Computed values

RPBE//rev-vdW-DF2 run on atomic I adsorbed on Si-terminated C54-TiSi2(111) precovered with 8.8 Br per nm², cell cross-section 1.36 nm^2 (remark: the same calculation in rev-vdW-DF2 missed its lab check on clean surfaces; the surface itself rearranges; the layer has a lower arrangement that the search missed; the search may have missed a lower arrangement of the layer; may include a further rebuilding of the surface; the layer is metastable) finished: adsorbate binding energy (negative = attractive) = -0.93 eV, change in adsorption energy relative to the clean surface (positive = weaker binding) = 1.04 eV